With HSE06, we obtain for the (101) surface of Ti6C2N (No. 136) (8.7 Å film) a calculated bandgap energy of 0.00 eV.

With r2SCAN+rVV10, we obtain for Fe substituting for Cr in Ta3Mo4Cr (P4/mmm) (1 in 4) a density of states N(E) averaged over approximately E_F ± 0.4 eV of 0.580 states/eV per atom, a spin polarization P close to the Fermi level of 4.35 %, a M_tot per cell of 1.906 Bohr magnetons and a largest local spin magnetic moment μ_spin of 2.523 Bohr magnetons.